Calculated properties

r²SCAN+rVV10 gives TlCuFe2O4 (thallium copper iron oxide) (space group R-3) a net moment of 0.00 μB per atom.
PBE gives ZrCr$_2$H$_2$ (space group I-4, No. 82) (no spin) a bulk modulus of 179 GPa.